HSE06 predicts that the (100) surface of Ta3NbV [C2/m] (13.2 Å film) has an E_vac − E_F of 3.59 eV.